rhombohedral PdAu [R-3m] / PET-OMAD-S (machine-learned potential) / formation energy -0.1 eV atom⁻¹
Sn3Ge4Si3 [P1], neutral Sn-on-Ge antisite (next to 2 Ge, 1 Si and 1 Sn), 30-atom cell / r²SCAN / average outward displacement of the defect's nearest neighbors 0.128 Å / max. displacement of host atoms 0.141 Å